Calculated properties

Calculations on the reaction O-Zr(MeCp)2(OMe)* + O3 → O-Zr(MeCp)(OMe)(MeCpO3)* (oxidant's insertion; following O-H* + Zr(MeCp)2Me(OMe) → O-Zr(MeCp)2(OMe)* + CH4; the grafted Zr is bonded to one O of the surface) on hydroxylated α-cristobalite SiO2(101) with 4.9 single silanols per nm² (periodic surface cell, 1.63 nm²) with transition-state theory on HSE06-D3(BJ)//r2SCAN+rVV10 (remark: not checked against measurements; one determinant describes ozone poorly) yield a log10 of the rate constant in s⁻¹ from the adsorbed state at 300 °C of 11.9 and a log10 of the rate constant in s⁻¹ from the adsorbed state at 400 °C of 12.0.